Q: What does RPBE on rescaled r2SCAN geometries give for cleavage along a (0001) plane doped with Sn at Ru sites in elemental ruthenium (Ru) in P6<sub>3</sub>/mmc (3.95 Sn per nm² or 1 per 4 primitive cells of the plane, neutral cell, cut between atomic planes 2.13 Å apart) (remark: not checked against measurements)?
A: The change in the rigid work of separation per Sn atom (from the pure crystal's) is -1.73 eV, the peak traction (in rigid separation, estimated at r2SCAN's peak opening) is 28.7 GPa and the relative change in the peak traction (from the pure crystal's, estimated at r2SCAN's peak opening) is -17.7 %.